Computed values

Compound, Symmetry, System, Functional, Remark, Result
O1-NiO₂, -, -, DD-r2SCANH, -, computed largest gap near E_F 2.256 eV; computed HOMO-LUMO gap 2.256 eV
CaCuSn, Pnma, "neutral Ca interstitial, 24-atom cell, from the pure elements", OFR2, doubtful: it includes the strain energy of another functional's geometry, defect formation energy 2.4 eV
TaMoS₃Se, "P3m1, No. 156", "Bi-for-Se substitution (next to 3 Ta), sublattice concentration 1/6", PBEsol+DMFT, -, largest local d moment surviving at long times in the paramagnet 0.028 μ_B; maximum short-time (τ = 0) d-shell moment 1.745 μ_B
NbPdGe, "P-62m, No. 189", "neutral missing Ge atom (next to 6 Nb and 3 Pd), relative to the pure elements, supercell of 27 atoms", r2SCAN+SOC, doubtful: it includes the strain energy of another functional's geometry, defect formation energy 2.8 eV
Hf₂TaMoSi₂, "Pmc2₁, No. 26", "vanadium-for-Ta substitution, sublattice concentration 1/4", r2SCAN meta-GGA, -, substitution energy 0.1 eV
MgCu₃Ga₂, "P6₃/mmc, No. 194", -, r2SCAN+rVV10, -, electronic DOS in a window of about ±0.4 eV centered on the Fermi energy 0.274 states/eV per atom
MnSn₂SbO₈, "Cmmm, No. 65", "Al-for-Sn substitution, sublattice concentration 1/4", DFT-LDA, -, electronic DOS in a window of about ±0.4 eV centered on the Fermi energy 0.151 states/eV per atom; near-E_F spin polarization 11.43 %; cell spin magnetic moment 6.537 μ_B; maximum local spin moment 3.315 μ_B
vacancy-ordered double perovskite Rb₂TiBr₆, -, -, r2SCAN meta-GGA, -, bulk modulus 14 GPa
NiAs-type AlP, P63/mmc, "(10-10) surface, 18.6 Å film", r2SCAN+rVV10, doubtful: it includes the strain energy of another functional's geometry, surface energy 1.4 J/m²
AlB2-type NbB₂, "P6/mmm, No. 191", "Al-for-B substitution, 2.78% Al doping", r2SCAN meta-GGA, -, electronic DOS in a window of about ±0.4 eV centered on the Fermi energy 0.331 states/eV per atom
Ba3Cu2Si4, C2/m, "(110) surface, 7.7 Å film", DFT (PBEsol), -, electronic DOS in a window of about ±0.2 eV centered on the Fermi energy 0.663 states/eV per atom
Sc₂Ti₂BiSb, "I4mm, No. 107", "neutral missing Sb atom, relative to the pure elements, supercell of 30 atoms", DFT (PBEsol), -, defect formation energy 4.3 eV
Ga₂Al₃P₃Sb₂(0 1 0) slab, "Imm2, No. 44", 10.1 Å thick film, WC, -, electron affinity χ 4.4 eV
Pt₄AgCu₅, -, "(101)-oriented film, film thickness ca. 8 Å, Miller indices {501} referred to the underlying tetragonal lattice", r2SCAN meta-GGA, -, electronic DOS in a window of about ±0.2 eV centered on the Fermi energy 0.662 states/eV per atom
CuInSiSe4, I-4, "Al substituting for Si, 1 in 5", SevenNet-0 (machine-learned potential), -, substitution energy -0.9 eV
MgY4Ga3, P4/mmm, "neutral Ga vacancy (site 2 of 3), 32-atom cell", r2SCAN meta-GGA, -, electronic DOS in a window of about ±0.4 eV centered on the Fermi energy 0.634 states/eV per atom